## Sr2GePtO6 (space group Fm-3m)
HSE06 hybrid DFT results
remark: doubtful: it includes the strain energy of another functional's geometry
energy of formation: -1.87 eV per atom

## Mn₂Au₅Si (space group Pbam)
optB86b-vdW results
remark: doubtful: it includes the strain energy of another functional's geometry
energy of formation: 0.06 eV per atom

## Ti₄MoPt₃ (space group P4/mmm)
DFT (PBEsol) results
energy of formation: -0.72 eV per atom

## PtSn₂V₂S₁₀ (space group P3̄m1)
rev-vdW-DF2 results
energy of formation: -0.63 eV per atom

## YSc₂AlN₄ (space group Cm)
HSE06 hybrid DFT results
remark: doubtful: it includes the strain energy of another functional's geometry
energy of formation: -1.73 eV per atom

## Rb2N2F (space group C2/m)
AM05 results
energy of formation: -1.33 eV per atom

## Mg2SnGeP4 (space group I-4)
AM05 results
energy of formation: -0.24 eV per atom

## CoZr₄N₅ (space group I4/m), spins ferromagnetic
rev-vdW-DF2 results
remark: doubtful: it includes the strain energy of another functional's geometry
energy of formation: -1.54 eV per atom

## Pu2Pt2Ge (space group P4/mbm)
DFT-LDA results
remark: not the ground state
energy of formation: -0.72 eV per atom

## Ag₃GeF₇ (space group R3m)
PET-MAD-S 1.6 (machine-learned potential) results
energy of formation: -1.78 eV per atom

## C₄H₁₀N₄S₂ (space group P2₁/c)
r²SCAN+D3(BJ) results
energy of formation: -0.12 eV per atom

## Cs₂PbTe₂ (space group Ibam)
PET-OMAD-S+D3(BJ) (machine-learned potential) results
energy of formation: -0.74 eV per atom

## InGaAs₂ (space group Cmmm)
HSE06 hybrid DFT results
remark: doubtful: it includes the strain energy of another functional's geometry
energy of formation: 0.21 eV per atom

## LaY₂Sc₃O₉ (space group Cm)
HSE06 hybrid DFT results
energy of formation: -3.63 eV per atom

## NbSn3Se8 (space group P3m1)
MS1 results
remark: doubtful: it includes the strain energy of another functional's geometry
energy of formation: -0.41 eV per atom

## Ca₂CdPBi (space group Cmc2₁)
DFT (PBEsol) results
energy of formation: -0.79 eV per atom

## LiGaSnSe₄ (space group Ama2)
r2SCAN meta-GGA results
energy of formation: -0.71 eV per atom

## Ta₄Al₃ (space group I4/mmm)
PET-OMAD-S (machine-learned potential) results
energy of formation: -0.09 eV per atom

## ZrSnPtS₆ (space group P3̄1c)
r²SCAN+rVV10 results
energy of formation: -0.91 eV per atom

## Fe₃CoPdNi (space group P4mm)
rMS-RPBEl results
remark: doubtful: it includes the strain energy of another functional's geometry
energy of formation: -0.04 eV per atom

## In₂Ga₂GeO₈ (space group C2/m)
DFT (PBEsol) results
energy of formation: -1.79 eV per atom

## Cd₃SSe₂ (space group P3m1)
HSE06 hybrid DFT results
remark: doubtful: it includes the strain energy of another functional's geometry
energy of formation: -0.75 eV per atom

## Sr₂CaI₆ (space group C2/m)
PET-OMat-S+D3(BJ) (machine-learned potential) results
energy of formation: -1.99 eV per atom

## SiGe (space group R3m)
WC results
remark: doubtful: it includes the strain energy of another functional's geometry
energy of formation: 0.02 eV per atom